At the r²SCAN level, TiTe (I4_1md) shows a ρλ along the worst axis of 322 ×10⁻¹⁶ Ω m².

According to r²SCAN, RbK3(SO4)2 (P-3m1) has an average QTAIM charge of Rb of 0.89 e, an average QTAIM charge of K of 0.89 e, an average QTAIM charge of S of 4.06 e and an average QTAIM charge of O of -1.46 e.

At the r²SCAN level, chalcopyrite InGaP2 shows a G of 44.3 GPa, a tensile modulus of 112 GPa, a lateral contraction ratio ν of 0.26, a volumetric mass density of 4.48 g/cm^3, a bulk modulus of 77.3 GPa and a universal anisotropy of 0.53.

According to r²SCAN, Cs2MgH4 (I4/mmm) has a splitting of the top two valence bands of 0.23 eV.

At the HSE06 level, CsRbCaH4 (I4mm) shows a calculated minimum direct band gap of 4.19 eV and a calculated band gap with SOC of 4.18 eV.

According to r²SCAN, GdTaO4 (Cmc2_1) has a G of 72.6 GPa, a tensile modulus of 181 GPa, a lateral contraction ratio ν of 0.25, a volumetric mass density of 8.42 g/cm^3, a bulk modulus of 103 GPa and a universal anisotropy of 0.90.

At the r²SCAN level, SrAg2Zn2 (P4/nmm) shows an average volume per atom of 22 Å³/atom.

According to r²SCAN, Ca2AuAl3 (P6_3/mmc) has a G of 51.2 GPa, a tensile modulus of 124 GPa, a lateral contraction ratio ν of 0.21, a volumetric mass density of 4.84 g/cm^3, a bulk modulus of 71.5 GPa and a universal anisotropy of 0.02.

According to r²SCAN, Sc2Zn16Al (R3m) has an average QTAIM charge of Sc of 1.52 e, an average QTAIM charge of Zn of -0.23 e and an average QTAIM charge of Al of 0.57 e.

At the r²SCAN level, ZrVFe (Amm2) shows a nearest-neighbour Fe–Fe distance of 2.49 Å, a NN V–Fe separation of 2.50 Å and a NN Zr–Fe separation of 2.96 Å.

According to r²SCAN, W2FeIr9 (P4/mmm) has a plasma frequency of 4.03 eV, an rms Fermi velocity ⟨v_F²⟩^(1/2) of 5.27 ×10⁵ m/s, a λ × ρ0 of 17.1 ×10⁻¹⁶ Ω m², a lowest plasma frequency ωp of 3.68 eV, a Drude plasma energy (maximum over directions) of 4.20 eV and a ρλ along the most favorable axis of 15.6 ×10⁻¹⁶ Ω m².

At the r2SCAN+rVV10 level, Y6As2Te3Se (C2/m) shows an average volume per atom of 27 Å³/atom.